DFT results

Task: estimate the r²SCAN molecular dynamics result for the recoil ejection of HfS from the surface of monoclinic HfO₂ (1̄11) surface, originally unterminated, in which S replaces O at 6.9 per square nanometre (kick along the outward normal to the group HfS as a whole with ligands that it shared with its neighbours, which has 4 Hf-S and 1 S-Hf bonds to the surface and whose Hf lies 1.21 Å below the highest atom, 1.31 nm² cell at 0 K, one trajectory after a recoil of 16.34 eV, the departing fragment being the kicked atoms with any ligands that hung on them, less any that have broken away).
Answer: greatest force pulling the departing fragment back 4.88 eV/Å and rise of the departing fragment at the greatest force 3.25 Å